{"compound": "α-VO(SO4)", "method": "r²SCAN+U+rVV10", "mean binding energy of Li in the voids [eV per atom]": 2.44, "swelling on filling with Li [%]": 8.4, "mean voltage on filling with Li [V]": 2.44, "energy above rivals once filled with Li [meV per atom]": 123, "capacity on filling it with Li [mAh/g]": 158, "mean voltage of filling it with Li [V]": 2.44}